How well do first-principles methods describe KB6 (Pm-3m)?

### Lattice constant a
| source | value | notes |
|---|---|---|
| HSEsol | 4.19 Å | calculated |
| PBE | 4.223 Å | calculated |
| LDA | 4.161 Å | calculated |
| HSE06 | 4.205 Å | calculated |
| r²SCAN-L | 4.207 Å | calculated |
| vdW-DF2 | 4.234 Å | calculated |
| PBEsol | 4.199 Å | calculated |
| r²SCAN+D4 | 4.2 Å | calculated |
| PBE+D3 | 4.193 Å | calculated |
| r²SCAN0 | 4.199 Å | calculated |
| MS2 | 4.198 Å | calculated |
| AM05 | 4.204 Å | calculated |
| PBE0 | 4.206 Å | calculated |
| r2SCAN | 4.211 Å | calculated |
| expt. | 4.233 Å | cubic |
| expt. | 4.232 Å | - |

### Density
| source | value | notes |
|---|---|---|
| r2SCAN | 2.31 g/cm³ | calculated |
| PBE | 2.29 g/cm³ | calculated |
| expt. | 2.28 g/cm³ | cubic, theoretical density |
| expt. | 2.29 g/cm³ | CaB6 type, cubic, liquid displacement |